DFT results

rhenium triboride (ReB3) [R-3m, no. 166], (0001) biaxial strain, ε = +1.5% / SCAN / density of states within about 0.2 eV of the Fermi level: 0.326 states/eV per atom
SRO (SrRuO3) [P6_3mc, no. 186], at 15 GPa / DFT (LDA) / density of states within about 0.2 eV of the Fermi level: 0.677 states/eV per atom
Pd2CuGa [P4/mmm, no. 123], (001) biaxial strain, ε = -1.6% / HISS / density of states within about 0.2 eV of the Fermi level: 0.142 states/eV per atom / energy relative to the unstrained cell: 4.451 meV/atom / mean in-plane stress, positive in tension: -3.208 GPa
bismuth (Bi) [I4/mmm, no. 139] / rVV10 (remark: doubtful) / density of states within about 0.2 eV of the Fermi level: 0.698 states/eV per atom / mean Fermi velocity: 12.76 10⁵ m/s
Hf6Ga2C [P4/mmm, no. 123], with the lattice vectors of Ti6Ga2C / BEEF-vdW / density of states within about 0.2 eV of the Fermi level: 0.616 states/eV per atom
TaNb2WC4 [R3m, no. 160] / DFT (PBEsol) / density of states within about 0.2 eV of the Fermi level: 0.346 states/eV per atom / shear modulus (Hill average): 217.7 GPa / Young's modulus (Hill average): 539.0 GPa / elastic constant C11: 617.5 GPa / elastic constant C12: 183.8 GPa / elastic constant C13: 227.9 GPa
MgCr2TaO6 [R3, no. 146], with the lattice vectors of MgV2TaO6 / DFT (r2SCAN) / density of states within about 0.2 eV of the Fermi level: 0.343 states/eV per atom / spin polarisation near the Fermi level: 99.97 % / largest spin moment on one atom: 3.469 μB
HfWSeTe3 [Pm, no. 6] / rVV10 / density of states within about 0.2 eV of the Fermi level: 0.632 states/eV per atom / shear modulus (Hill average): 20.88 GPa / Young's modulus (Hill average): 52.05 GPa / Poisson's ratio (Hill average): 0.247
Sr3Zn4Si2 [C2/m, no. 12], at 3 GPa / WC / density of states within about 0.2 eV of the Fermi level: 0.385 states/eV per atom
TaPtSe2Te2 [P-3m1, no. 164] / HLE17 / density of states within about 0.2 eV of the Fermi level: 0.431 states/eV per atom
Ca3HgO [Pm-3m], on the lattice of Ca3ZnO / DFT (r2SCAN) / density of states within about 0.2 eV of the Fermi level: 0.534 states/eV per atom / elastic constant C44: 45.93 GPa
ordered Sn0.5Ge0.5Te2, free-standing 2D crystal / DFT (LDA) (remark: doubtful) / density of states within about 0.2 eV of the Fermi level: 0.605 states/eV per atom
CoFe7 [Fm-3m, no. 225] / hybrid DFT (HSE06) / density of states within about 0.2 eV of the Fermi level: 0.645 states/eV per atom / spin polarisation near the Fermi level: -63.54 % / largest spin moment on one atom: 3.177 μB
IrCo2NiGe4 [Pm, no. 6] / DFT (PBEsol) / density of states within about 0.2 eV of the Fermi level: 0.475 states/eV per atom
Sc4Bi3Te [Cmmm] / AM05 / density of states within about 0.2 eV of the Fermi level: 0.364 states/eV per atom
Fe4Pt3Ni [C2/m] / hybrid DFT (HSE06) / density of states within about 0.2 eV of the Fermi level: 0.381 states/eV per atom / spin polarisation near the Fermi level: -55.66 % / largest spin moment on one atom: 3.404 μB
Au8In [I4/mmm] / hybrid DFT (HSE06) (remark: doubtful) / density of states within about 0.2 eV of the Fermi level: 0.265 states/eV per atom
Hf4IrNi3 [R-3m, no. 166] / DFT (PBEsol) / density of states within about 0.2 eV of the Fermi level: 0.929 states/eV per atom
Ti3FeAl4 [P4/mmm, no. 123], with the lattice vectors of Mn3FeAl4 / DFT (PBEsol) / density of states within about 0.2 eV of the Fermi level: 0.841 states/eV per atom
CaPdCuGa2 [I-4m2], at 7.5 GPa / DFT (r2SCAN) / density of states within about 0.2 eV of the Fermi level: 0.472 states/eV per atom
Ti4PbC2Se [P-6m2, no. 187] / TM / density of states within about 0.2 eV of the Fermi level: 0.465 states/eV per atom
HfRuFeGe [F-43m, no. 216] / DFT (PBEsol) / density of states within about 0.2 eV of the Fermi level: 0.134 states/eV per atom
NiPtCuAl3 [Pmm2], at 5 GPa / DFT (PBEsol) / density of states within about 0.2 eV of the Fermi level: 0.419 states/eV per atom
Co2PtAl3 [P3m1, no. 156] / v2-sregTM / density of states within about 0.2 eV of the Fermi level: 0.728 states/eV per atom / spin polarisation near the Fermi level: -45.61 % / largest spin moment on one atom: 1.932 μB
MgTi3Ru4 [R-3m, no. 166], (0001) biaxial strain, ε = -1% / DFT (r2SCAN) / density of states within about 0.2 eV of the Fermi level: 0.655 states/eV per atom / energy relative to the unstrained cell: 2.737 meV/atom / mean in-plane stress, positive in tension: -3.060 GPa
VNi2Zn3 [P4/mmm, no. 123], with the lattice vectors of NbNi2Zn3 / r²SCAN+rVV10 / density of states within about 0.2 eV of the Fermi level: 0.578 states/eV per atom
Al5N2P2Sb [R3m, no. 160] / hybrid DFT (HSE06) (remark: doubtful) / density of states within about 0.2 eV of the Fermi level: 0.121 states/eV per atom
Mo4Co3Ir [Pmm2, no. 25] / SCAN / density of states within about 0.2 eV of the Fermi level: 0.885 states/eV per atom
ordered HgSnSe0.5Te1.5 [C2/m, no. 12] / DFT (PBEsol) / density of states within about 0.2 eV of the Fermi level: 0.368 states/eV per atom
Ta5Fe4Co [P4/mmm, no. 123] / PBEsol+SOC / density of states within about 0.2 eV of the Fermi level: 0.845 states/eV per atom / largest spin moment on one atom: 1.173 μB / largest orbital moment on one atom, in size: 0.088 μB
TiTaCr4 [F-43m, no. 216] / LAK / density of states within about 0.2 eV of the Fermi level: 0.519 states/eV per atom
Rh2RuAl4 [R3m, no. 160], (0001) biaxial strain, ε∥ = +2%, ε⊥ = 0 / hybrid DFT (HSE06) (remark: doubtful: the average over energy may be far from the value at the Fermi level itself, and can even change the other way) / density of states within about 0.2 eV of the Fermi level: 0.560 states/eV per atom